Simulation summary

low-density a-InGaZnO$_{4}$ (ρ = 4.75 g/cm³), O atom (bonded to 1 Ga and 2 Zn; 3.95 Å from the defect) at an O vacancy (charge +2; the missing O was bonded to 1 In and 2 Ga; nearest metals In at 2.0 Å, Ga at 2.7 Å, Ga at 3.0 Å, Ga at 3.2 Å and Ga at 3.7 Å); HSE06 on r²SCAN geometries (remark: such values missed their lab check; a learned potential made the glass; includes a lasting rearrangement of the glass); quadrupole coupling C_Q of ¹⁷O: 4.18 MHz